DFT results

| Formula | Space group | System | Theory | Remark | Result |
|---|---|---|---|---|---|
| ordered Sn1.5Si1.5N4 | P-6 | Sb_Si, 1/6 substitution | HSE06 hybrid DFT | - | calculated widest band gap in the vicinity of the Fermi level 1.674 eV; calculated energy of the lowest unoccupied state relative to the highest occupied state 0.000 eV |
| PtAu3In2 | C2/m | neutral Au vacancy (12-fold site), 36-atom cell, from the pure elements | GGA-PBEsol | - | formation energy E_f 0.4 eV |
| GeSiS3 | P21/c | sheet, 1 layer | r2SCAN meta-GGA | doubtful: it includes the strain energy of another functional's geometry | ΔHf -0.6 eV atom⁻¹ |
| Mo3Zr2Ge4(010) surface | P21/c | 10.2 Å thin film | HSE06 hybrid DFT | - | calculated band gap 0.0 eV |
| Zn4PtLa5(110) surface | P4/mmm | 5.2 Å thin film | HSE03 | - | DOS near EF (about ±0.2 eV) 1.112 states/eV per atom |
| CoSc5(100) surface | C2/m | 20.3 Å thin film | HSEsol | doubtful: it includes the strain energy of another functional's geometry | surface energy 1.2 J/m² |
| Mo2SSeTe2 | C2/m | sheet, 2 layers | r2SCAN meta-GGA | - | electron affinity χ 3.4 eV |
| Cr3Si-type Ta3Si | - | - | HSE06 hybrid DFT | - | atomic volume 17 Å^3/atom |
| PdRhFe(110) surface | P4/nmm | 3.8 Å thin film | PBEsol+DMFT | - | largest screened d-shell local moment in the paramagnetic phase 2.919 μB; maximum instantaneous local moment of a d shell 3.051 μB |
| Al2Au3 | Pnma | In_Au (next to 6 Al and 4 Au), 1/24 substitution | r2SCAN+SOC | doubtful: it includes the strain energy of another functional's geometry | ΔE_sub 1.4 eV |
| TiZr2HfS8 | - | V_S^{×} (site 8 of 8) in a sheet, 36-atom supercell | r2SCAN meta-GGA | - | calculated widest band gap in the vicinity of the Fermi level 1.298 eV; calculated energy of the lowest unoccupied state relative to the highest occupied state 0.000 eV |
| Sr2Ba2O3 | Cmm2 | - | AM05 | - | B0 43 GPa |
| Rh3Zr3Hf2(100) surface | Immm | 8.5 Å thin film | HSE06 hybrid DFT | doubtful: it includes the strain energy of another functional's geometry | surface energy 2.1 J/m² |
| Pt2Al3 | P-3m1 | Ga substituting for Pt, 1 in 18 | GGA-PBEsol | - | DOS near EF (about ±0.4 eV) 0.169 states/eV per atom |
| NaP2SbS6 | P21 | As_P (site 1 of 2), 1/8 substitution | HSE06 hybrid DFT | - | lattice parameter a 6.581 angstrom; b lattice parameter 7.896 angstrom; unit-cell edge length c 9.486 angstrom; mean dopant-site bond length (CN = 4) 2.219 angstrom; volumetric strain based on volume per atom 1.200 % |
| La6CO5(010) surface | C2/m | 5.5 Å thin film | r2SCAN meta-GGA | - | average nearest-neighbor distance ⟨dNN⟩ 2.494 angstrom; slab thickness between the outermost nuclei 3.626 angstrom; shortest interatomic distance 2.425 angstrom |
| Co8Nb3Ti | P3m1 | Sn_Nb (next to 12 Co and 4 Nb), 1/9 substitution | GGA-PBEsol | - | ΔE_sub 0.2 eV |
| CuZr4Mg | P4/mmm | - | GGA-PBEsol | - | ΔHf -0.1 eV atom⁻¹ |
| Ir6Y2B | Fm-3m | - | PET-OMat-S (machine-learned potential) | - | isotropic shear modulus μ (Hill approximation) 113.4 GPa; E_Hill 290.7 GPa; single-crystal elastic constant C11 347.8 GPa; single-crystal elastic constant C12 158.7 GPa; single-crystal elastic constant C44 128.0 GPa; highest phonon frequency at q = 0 for the cell used in the calculation 601.8 cm-1 |
| Al2Ag3La | P6/mmm | In_Al, 1/12 substitution | BLYP | - | DOS near EF (about ±0.4 eV) 0.594 states/eV per atom |
| NiMgSi3 | C2/m | Fe_Ni, 1/10 substitution | r2SCAN meta-GGA | - | DOS near EF (about ±0.4 eV) 0.255 states/eV per atom |
| GaAlZnCu2 | Fmm2 | - | OFR2 | doubtful: it includes the strain energy of another functional's geometry | ΔHf -0.1 eV atom⁻¹ |
| Pt8In2P | Cmmm | Pb substituting for In, 1 in 6 | HSE06 hybrid DFT | - | DOS near EF (about ±0.4 eV) 0.311 states/eV per atom |
| NiZrGe(001) surface | Pnma | 7.3 Å thin film | DFT-LDA | - | DOS near EF (about ±0.2 eV) 0.836 states/eV per atom |
| WNb2CN2(11-20) surface | P-6m2 | 4.4 Å thin film | r2SCAN+SOC | - | calculated band gap 0.0 eV |
| WV2Si6(001) surface | C222 | 6.4 Å thin film | HSE06 hybrid DFT | - | work function 4.2 eV |
| Al6GaYN8 | P-42m | V_N^{×} (next to 3 Al and 1 Ga), 32-atom supercell | r2SCAN meta-GGA | doubtful: the moment doesn't fit the electron count, so bands are partly filled on this k-mesh | total spin magnetic moment of the cell 0.852 μB; largest local magnetic moment (spin contribution) 0.059 μB |
| gallium orthovanadate | C2/m | - | HLE16 | - | calculated band gap 2.3 eV |
| BaAgBi | P63/mmc | (11-20) surface, 4.9 Å film | GGA-PBEsol | - | electron affinity χ 2.9 eV |
| VMoSeTe3 | C2/m | - | rev-vdW-DF2 | doubtful: it includes the strain energy of another functional's geometry | ΔHf -0.3 eV atom⁻¹ |
| Ir6HfSi4 | P-6m2 | V_Ir^{×} (12-fold site), 33-atom supercell | HSE06 hybrid DFT | - | DOS near EF (about ±0.4 eV) 0.260 states/eV per atom |
| Ru3VSi2 | P4/mmm | - | MACE-MPA-0 (machine-learned potential) | without LO-TO splitting | ω_max(Γ) 397 cm-1 |